Within DFT (PBE), rhombohedral SnSi3C4 [R3m, No. 160] is found to have a lattice parameter a of 3.221 Å and a c lattice constant of 31.75 Å.
Within DFT (r2SCAN), selenium incorporated on the arsenic sublattice (Se_As) (next to 3 Al and 1 Ga) in trigonal AlGa2As2Sb [P3m1, No. 156] (1/8 substitution) (remark: doubtful) is found to have a substitution energy of 0.46 eV.
Within DFT (PBEsol), monoclinic TiZrS4 (010) [P21/m, No. 11] (film 3.7 angstroms in thickness) is found to have a γ_surf of 0.37 J m⁻².
A neutral sulfur vacancy (V_S) (next to 3 Hf) in a sheet of SnHf2S6 (calculated in a cell of 27 atoms) was studied in DFT (r2SCAN) (remark: doubtful), where its work function equals 5.21 eV.